First-principles data

* a free-standing (011) film of 8 cation layers cut from polar orthorhombic (Pca21) ZrO2, polar axis c, with 1 × (Cl⁻ added on the positive face and H⁺ added on the negative face) per 38 Å² cell: LDA on r2SCAN+rVV10 geometries (remark: not checked against measurements; sensitive to the arrangement of H) vacuum level of the positively polarized surface relative to the negatively polarized surface 2.40 eV